Calculated properties

Formula; Symmetry; Case; Method; Remark; Result
(11-20)-oriented CoAg surface; P3m1, trigonal; 5.4 Å film; HSE12; doubtful: the cells may be in different spin or electronic states, so their differences needn't come from the stated change; "density of states within about 0.2 eV of the Fermi level 0.295 states/eV per atom; spin polarisation near the Fermi level -7.26 %; largest spin moment on one atom 2.081 μB"
(100)-oriented Zr2FeSi2 surface; P4/mbm, tetragonal; 6.1 Å film; DFT-LDA; -; density of states within about 0.2 eV of the Fermi level 0.844 states/eV per atom
(10-10)-oriented Y2RuIn3 surface; P6_3/mmc, hexagonal; 5.0 Å film; DFT-LDA; -; density of states within about 0.2 eV of the Fermi level 0.812 states/eV per atom
CrCo; Pmma, orthorhombic; -; DFT-LDA; -; "density of states within about 0.2 eV of the Fermi level 1.063 states/eV per atom; mean Fermi velocity 3.059 10⁵ m/s"